optB88-vdW//rev-vdW-DF2 predicts that the reaction Si3H8* → SiH3SiHSiH3* + H* on Si-terminated PtSi(011) (axes b < a < c) precovered with 5.1 F per nm² (in-plane cell area 1.58 nm²) (remark: the same calculation in rev-vdW-DF2 missed its lab check on clean surfaces' barriers; it binds differently on the clean surface) has a coverage-induced shift of the transition-state energy from its clean-surface value, both relative to the gas phase of 0.16 eV.